DFT results

[PET-MAD-S 1.6 (machine-learned potential)] Ba2LuPO6 (space group Fm-3m), +0.8% biaxial strain in the (001) plane (remark: without LO-TO splitting): highest zone-center phonon = 748 cm-1
[DFT (PBEsol)] La-Y-Cd compound LaY4Cd (space group P4/mmm): bulk modulus = 43 GPa